1. AlNiSi₂ [P3m1]: r2SCAN+rVV10 density 3.85 g/cm³, energy above competing phases 25 meV/atom, cohesive energy 4.94 eV/atom, states at Fermi level 0.26 per eV per atom
2. CdGeSeBr₂ [Cmcm]: r²SCAN density 4.67 g/cm³, energy above competing phases 72 meV/atom, cohesive energy 2.69 eV/atom
3. CuAc₂Se [Cmcm]: r²SCAN density 8.04 g/cm³, cohesive energy 4.46 eV/atom, states at Fermi level 0.688 per eV per atom
4. SrN₂ [I4/mmm]: r²SCAN density 4.15 g/cm³, energy above competing phases -185 meV/atom, cohesive energy 4.44 eV/atom, states at Fermi level 0.04 per eV per atom